Relaxed structures from a DFT study of a neutral Sn atom on Si's site in clean Si(001)-2×1, strained by +3.0% in its plane

They can include metastable forms and reference structures, such as a clean host or a free molecule. Learned potentials proposed many of the starting structures, and made any amorphous part.

A slab (H32Si223Sn), relaxed in r2SCAN+rVV10 with the first 64 atoms held:
256
Lattice="15.836 0 0 0 15.836 0 0 0 30" pbc="T T F"
H 1.154 1.98 6
H 2.805 1.98 6
H 5.113 1.98 6
H 6.764 1.98 6
H 9.072 1.98 6
H 10.723 1.98 6
H 13.031 1.98 6
H 14.682 1.98 6
H 1.154 5.939 6
H 2.805 5.939 6
H 5.113 5.939 6
H 6.764 5.939 6
H 9.072 5.939 6
H 10.723 5.939 6
H 13.031 5.939 6
H 14.682 5.939 6
H 1.154 9.898 6
H 2.805 9.898 6
H 5.113 9.898 6
H 6.764 9.898 6
H 9.072 9.898 6
H 10.723 9.898 6
H 13.031 9.898 6
H 14.682 9.898 6
H 1.154 13.857 6
H 2.805 13.857 6
H 5.113 13.857 6
H 6.764 13.857 6
H 9.072 13.857 6
H 10.723 13.857 6
H 13.031 13.857 6
H 14.682 13.857 6
Si 0 1.98 6.942
Si 3.959 1.98 6.942
Si 7.918 1.98 6.942
Si 11.877 1.98 6.942
Si 0 5.939 6.942
Si 3.959 5.939 6.942
Si 7.918 5.939 6.942
Si 11.877 5.939 6.942
Si 0 9.898 6.942
Si 3.959 9.898 6.942
Si 7.918 9.898 6.942
Si 11.877 9.898 6.942
Si 0 13.857 6.942
Si 3.959 13.857 6.942
Si 7.918 13.857 6.942
Si 11.877 13.857 6.942
Si 0 0 8.273
Si 3.959 0 8.273
Si 7.918 0 8.273
Si 11.877 0 8.273
Si 0 3.959 8.273
Si 3.959 3.959 8.273
Si 7.918 3.959 8.273
Si 11.877 3.959 8.273
Si 0 7.918 8.273
Si 3.959 7.918 8.273
Si 7.918 7.918 8.273
Si 11.877 7.918 8.273
Si 0 11.877 8.273
Si 3.959 11.877 8.273
Si 7.918 11.877 8.273
Si 11.877 11.877 8.273
Si 1.98 0 9.599
Si 5.938 0 9.607
Si 9.899 0 9.599
Si 13.857 0 9.607
Si 5.929 3.946 9.595
Si 9.906 3.946 9.587
Si 1.979 3.959 9.6
Si 13.856 3.959 9.608
Si 1.98 7.918 9.601
Si 5.941 7.918 9.608
Si 9.896 7.918 9.601
Si 13.856 7.918 9.609
Si 1.979 11.877 9.6
Si 5.929 11.89 9.595
Si 9.906 11.89 9.587
Si 13.856 11.877 9.608
Si 1.979 1.979 10.927
Si 5.937 1.976 10.943
Si 9.899 1.976 10.929
Si 13.857 1.979 10.941
Si 1.979 5.938 10.928
Si 5.922 5.917 10.918
Si 9.914 5.917 10.903
Si 13.856 5.938 10.943
Si 1.979 9.898 10.928
Si 5.922 9.919 10.918
Si 9.914 9.919 10.903
Si 13.857 9.898 10.943
Si 1.979 13.857 10.927
Si 5.937 13.86 10.943
Si 9.899 13.86 10.929
Si 13.857 13.857 10.941
Si 7.926 5.801 12.178
Si 7.926 10.035 12.178
Si 0.009 1.979 12.265
Si 3.949 1.978 12.265
Si 7.926 1.958 12.268
Si 11.87 1.978 12.265
Si 0.009 5.939 12.267
Si 3.948 5.935 12.269
Si 11.869 5.936 12.269
Si 0.009 9.897 12.267
Si 3.948 9.901 12.268
Si 11.869 9.901 12.269
Si 0.009 13.857 12.265
Si 3.949 13.858 12.265
Si 7.927 13.878 12.268
Si 11.87 13.858 12.265
Si 0.008 0 13.596
Si 3.942 0 13.597
Si 7.926 0 13.602
Si 11.863 0 13.597
Si 7.934 3.917 13.598
Si 0.016 3.958 13.596
Si 3.947 3.956 13.598
Si 11.872 3.956 13.598
Si 0.008 7.918 13.6
Si 3.899 7.918 13.6
Sn 7.929 7.918 13.61
Si 11.903 7.918 13.602
Si 0.016 11.877 13.596
Si 3.947 11.88 13.598
Si 7.934 11.918 13.598
Si 11.873 11.881 13.598
Si 5.931 0 14.902
Si 13.852 0 14.9
Si 5.939 3.959 14.901
Si 13.864 3.958 14.902
Si 13.873 7.918 14.906
Si 5.939 11.877 14.901
Si 13.864 11.878 14.902
Si 1.974 0 14.955
Si 9.896 0 14.957
Si 1.981 3.958 14.957
Si 9.907 3.958 14.956
Si 1.953 7.918 14.961
Si 5.787 7.918 15.001
Si 1.981 11.878 14.957
Si 9.907 11.877 14.956
Si 10.039 7.918 15.06
Si 5.936 1.98 16.221
Si 13.858 1.978 16.22
Si 13.86 5.935 16.224
Si 13.86 9.901 16.224
Si 5.936 13.856 16.221
Si 13.858 13.858 16.22
Si 1.978 1.978 16.299
Si 9.901 1.98 16.3
Si 1.976 5.935 16.303
Si 5.912 5.919 16.253
Si 9.926 5.918 16.334
Si 1.976 9.901 16.303
Si 5.912 9.917 16.253
Si 9.926 9.918 16.334
Si 1.978 13.858 16.299
Si 9.901 13.856 16.3
Si 3.999 1.979 17.592
Si 7.876 1.979 17.587
Si 11.924 1.978 17.592
Si 15.793 1.978 17.591
Si 3.984 5.919 17.616
Si 7.876 5.942 17.59
Si 11.939 5.92 17.616
Si 15.793 5.935 17.595
Si 3.984 9.916 17.617
Si 7.876 9.895 17.59
Si 11.939 9.916 17.617
Si 15.794 9.901 17.595
Si 3.999 13.857 17.592
Si 7.876 13.857 17.587
Si 11.924 13.857 17.592
Si 15.793 13.859 17.591
Si 4.04 0 18.918
Si 7.887 0 18.919
Si 11.962 0 18.919
Si 15.805 0 18.924
Si 3.979 3.945 18.94
Si 11.922 3.945 18.94
Si 7.837 3.958 18.915
Si 15.753 3.955 18.922
Si 4.036 7.917 18.922
Si 7.887 7.918 18.923
Si 11.965 7.918 18.923
Si 15.804 7.918 18.922
Si 3.979 11.89 18.94
Si 7.837 11.878 18.915
Si 11.922 11.89 18.94
Si 15.753 11.882 18.922
Si 2.014 0 20.124
Si 9.934 0 20.118
Si 1.936 3.949 20.135
Si 9.864 3.956 20.12
Si 2.01 7.918 20.126
Si 9.934 7.918 20.119
Si 1.936 11.887 20.134
Si 9.864 11.88 20.12
Si 5.968 0 20.371
Si 13.888 0 20.378
Si 13.836 3.949 20.388
Si 5.91 3.955 20.374
Si 5.966 7.918 20.373
Si 13.889 7.918 20.379
Si 5.91 11.88 20.374
Si 13.836 11.886 20.388
Si 1.976 1.973 21.426
Si 9.898 1.978 21.413
Si 1.976 5.936 21.417
Si 9.898 5.937 21.41
Si 1.976 9.9 21.416
Si 9.898 9.899 21.411
Si 1.976 13.863 21.425
Si 9.898 13.858 21.415
Si 5.94 1.977 21.755
Si 13.861 1.973 21.767
Si 5.939 5.937 21.752
Si 13.859 5.937 21.759
Si 5.939 9.899 21.752
Si 13.86 9.9 21.759
Si 5.939 13.859 21.755
Si 13.862 13.863 21.768
Si 3.83 1.878 22.947
Si 11.744 1.88 22.945
Si 8.051 2.073 22.941
Si 0.132 5.84 22.949
Si 8.051 5.84 22.938
Si 3.828 6.033 22.939
Si 11.744 6.034 22.94
Si 3.827 9.805 22.938
Si 11.745 9.803 22.939
Si 0.134 9.996 22.948
Si 8.05 9.995 22.938
Si 8.05 13.762 22.942
Si 3.83 13.96 22.947
Si 11.745 13.957 22.945
Si 0.133 2.067 22.959
Si 0.134 13.767 22.959
Si 1.021 -0.001 23.679
Si 8.929 -0.001 23.661
Si 2.955 3.955 23.659
Si 10.867 3.957 23.656
Si 1.01 7.917 23.659
Si 8.927 7.917 23.652
Si 2.953 11.883 23.658
Si 10.868 11.88 23.657
Si 3.25 0.001 24.316
Si 11.151 0.001 24.299
Si 0.733 3.957 24.294
Si 8.644 3.958 24.29
Si 3.234 7.919 24.283
Si 11.149 7.919 24.286
Si 0.732 11.878 24.299
Si 8.645 11.877 24.287

A slab (H32Si223Sn), relaxed in r2SCAN+rVV10 with the first 64 atoms held:
256
Lattice="15.836 0 0 0 15.836 0 0 0 30" pbc="T T F"
H 1.154 1.98 6
H 2.805 1.98 6
H 5.113 1.98 6
H 6.764 1.98 6
H 9.072 1.98 6
H 10.723 1.98 6
H 13.031 1.98 6
H 14.682 1.98 6
H 1.154 5.939 6
H 2.805 5.939 6
H 5.113 5.939 6
H 6.764 5.939 6
H 9.072 5.939 6
H 10.723 5.939 6
H 13.031 5.939 6
H 14.682 5.939 6
H 1.154 9.898 6
H 2.805 9.898 6
H 5.113 9.898 6
H 6.764 9.898 6
H 9.072 9.898 6
H 10.723 9.898 6
H 13.031 9.898 6
H 14.682 9.898 6
H 1.154 13.857 6
H 2.805 13.857 6
H 5.113 13.857 6
H 6.764 13.857 6
H 9.072 13.857 6
H 10.723 13.857 6
H 13.031 13.857 6
H 14.682 13.857 6
Si 0 1.98 6.942
Si 3.959 1.98 6.942
Si 7.918 1.98 6.942
Si 11.877 1.98 6.942
Si 0 5.939 6.942
Si 3.959 5.939 6.942
Si 7.918 5.939 6.942
Si 11.877 5.939 6.942
Si 0 9.898 6.942
Si 3.959 9.898 6.942
Si 7.918 9.898 6.942
Si 11.877 9.898 6.942
Si 0 13.857 6.942
Si 3.959 13.857 6.942
Si 7.918 13.857 6.942
Si 11.877 13.857 6.942
Si 0 0 8.273
Si 3.959 0 8.273
Si 7.918 0 8.273
Si 11.877 0 8.273
Si 0 3.959 8.273
Si 3.959 3.959 8.273
Si 7.918 3.959 8.273
Si 11.877 3.959 8.273
Si 0 7.918 8.273
Si 3.959 7.918 8.273
Si 7.918 7.918 8.273
Si 11.877 7.918 8.273
Si 0 11.877 8.273
Si 3.959 11.877 8.273
Si 7.918 11.877 8.273
Si 11.877 11.877 8.273
Si 1.979 0 9.599
Si 5.937 0 9.607
Si 9.898 0 9.599
Si 13.856 0 9.607
Si 5.93 3.946 9.595
Si 9.907 3.946 9.587
Si 1.98 3.959 9.6
Si 13.856 3.959 9.608
Si 1.979 7.918 9.601
Si 5.941 7.918 9.608
Si 9.895 7.918 9.601
Si 13.856 7.918 9.609
Si 1.98 11.877 9.6
Si 5.93 11.89 9.595
Si 9.907 11.89 9.587
Si 13.856 11.877 9.608
Si 1.979 1.979 10.927
Si 5.937 1.976 10.943
Si 9.899 1.976 10.929
Si 13.857 1.979 10.941
Si 1.979 5.938 10.928
Si 5.922 5.917 10.918
Si 9.914 5.917 10.903
Si 13.856 5.938 10.943
Si 1.979 9.898 10.928
Si 5.922 9.919 10.918
Si 9.914 9.919 10.903
Si 13.856 9.898 10.943
Si 1.979 13.857 10.927
Si 5.937 13.86 10.943
Si 9.899 13.86 10.929
Si 13.857 13.857 10.941
Si 7.926 5.8 12.178
Si 7.926 10.035 12.178
Si 0.009 1.979 12.265
Si 3.949 1.978 12.265
Si 7.927 1.958 12.268
Si 11.87 1.978 12.265
Si 0.008 5.938 12.267
Si 3.948 5.936 12.268
Si 11.869 5.936 12.269
Si 0.009 9.897 12.267
Si 3.948 9.901 12.268
Si 11.869 9.9 12.269
Si 0.009 13.856 12.265
Si 3.949 13.858 12.265
Si 7.927 13.877 12.268
Si 11.87 13.858 12.265
Si 0.015 0 13.595
Si 3.949 0 13.598
Si 7.934 0 13.601
Si 11.87 0 13.598
Si 7.927 3.917 13.599
Si 0.008 3.958 13.597
Si 3.94 3.956 13.597
Si 11.865 3.956 13.597
Si 0.016 7.918 13.599
Si 3.906 7.918 13.6
Sn 7.939 7.918 13.609
Si 11.91 7.918 13.603
Si 0.008 11.878 13.597
Si 3.94 11.88 13.597
Si 7.927 11.918 13.599
Si 11.865 11.881 13.597
Si 5.941 0 14.902
Si 13.863 0 14.9
Si 5.928 3.958 14.901
Si 13.854 3.958 14.902
Si 13.883 7.918 14.906
Si 5.929 11.878 14.901
Si 13.854 11.878 14.902
Si 1.982 0 14.955
Si 9.904 0 14.957
Si 1.973 3.958 14.957
Si 9.899 3.959 14.956
Si 1.962 7.918 14.961
Si 5.8 7.918 15
Si 1.973 11.878 14.957
Si 9.899 11.878 14.956
Si 10.048 7.918 15.062
Si 5.935 1.98 16.221
Si 13.858 1.978 16.22
Si 13.86 5.935 16.224
Si 13.86 9.901 16.223
Si 5.935 13.856 16.221
Si 13.858 13.858 16.22
Si 1.978 1.978 16.299
Si 9.901 1.98 16.301
Si 1.976 5.935 16.303
Si 5.912 5.919 16.253
Si 9.926 5.918 16.335
Si 1.976 9.901 16.303
Si 5.912 9.917 16.252
Si 9.926 9.918 16.335
Si 1.978 13.858 16.299
Si 9.901 13.856 16.301
Si 3.998 1.977 17.592
Si 7.875 1.981 17.587
Si 11.924 1.977 17.593
Si 15.793 1.979 17.59
Si 3.984 5.921 17.616
Si 7.876 5.94 17.591
Si 11.939 5.92 17.617
Si 15.794 5.934 17.595
Si 3.985 9.914 17.616
Si 7.876 9.897 17.591
Si 11.94 9.915 17.617
Si 15.794 9.903 17.595
Si 3.998 13.858 17.592
Si 7.875 13.856 17.587
Si 11.924 13.858 17.593
Si 15.793 13.858 17.59
Si 3.988 0 18.923
Si 7.836 0 18.914
Si 11.911 0 18.924
Si 15.753 0 18.918
Si 4.029 3.945 18.935
Si 11.973 3.945 18.936
Si 7.887 3.958 18.92
Si 15.804 3.955 18.926
Si 3.987 7.918 18.926
Si 7.837 7.919 18.918
Si 11.915 7.918 18.926
Si 15.754 7.918 18.918
Si 4.029 11.89 18.935
Si 7.887 11.878 18.92
Si 11.973 11.891 18.936
Si 15.804 11.882 18.926
Si 1.942 0 20.123
Si 9.862 0 20.118
Si 2.006 3.949 20.135
Si 9.934 3.956 20.121
Si 1.942 7.918 20.125
Si 9.866 7.918 20.118
Si 2.006 11.886 20.135
Si 9.934 11.88 20.121
Si 5.909 0 20.372
Si 13.83 0 20.378
Si 5.967 3.956 20.375
Si 13.894 3.95 20.389
Si 5.908 7.918 20.373
Si 13.832 7.918 20.379
Si 5.967 11.88 20.375
Si 13.894 11.886 20.389
Si 1.972 1.973 21.425
Si 9.897 1.978 21.415
Si 1.977 5.937 21.416
Si 9.899 5.938 21.41
Si 1.977 9.899 21.416
Si 9.899 9.898 21.41
Si 1.972 13.863 21.425
Si 9.897 13.858 21.414
Si 5.939 1.977 21.755
Si 13.863 1.973 21.768
Si 5.938 5.938 21.752
Si 13.86 5.937 21.759
Si 5.938 9.899 21.753
Si 13.86 9.899 21.759
Si 5.939 13.859 21.755
Si 13.863 13.863 21.768
Si 8.049 1.88 22.943
Si 3.827 2.074 22.944
Si 11.745 2.074 22.943
Si 3.826 5.841 22.939
Si 11.745 5.842 22.94
Si 0.135 6.034 22.947
Si 8.051 6.034 22.936
Si 0.134 9.801 22.947
Si 8.051 9.8 22.937
Si 3.827 9.998 22.941
Si 11.745 9.996 22.94
Si 3.827 13.763 22.944
Si 11.745 13.763 22.943
Si 8.05 13.954 22.942
Si 0.135 1.871 22.961
Si 0.135 13.963 22.961
Si 2.949 0.001 23.665
Si 10.865 0.001 23.661
Si 1.011 3.954 23.658
Si 8.927 3.957 23.654
Si 2.951 7.919 23.652
Si 10.866 7.919 23.652
Si 1.012 11.881 23.658
Si 8.927 11.878 23.654
Si 0.73 -0.001 24.327
Si 8.642 -0.001 24.294
Si 3.234 3.959 24.292
Si 11.149 3.959 24.289
Si 0.732 7.918 24.294
Si 8.644 7.917 24.288
Si 3.235 11.879 24.294
Si 11.149 11.879 24.29
